r²SCAN+rVV10 predicts that VSi2 (Fddd) ((100) in-plane biaxial strain of -0.5%) has an electronic DOS in a window of about ±0.2 eV centered on the Fermi energy of 0.427 states/eV per atom, a strain energy of 0.879 meV/atom and an average of the two in-plane principal stresses (tension taken as positive) of -2.348 GPa. DFT (LDA) gives CuAl2AsSe2 (I-4m2) a formation enthalpy of -0.53 eV per atom. DFT-HSE06 predicts that Zn3PbTeSSe2 (Cm) has a formation enthalpy of -0.64 eV per atom. DFT-PBEsol predicts that CuMgTeF (P4/nmm) has a B_0 of 72 GPa.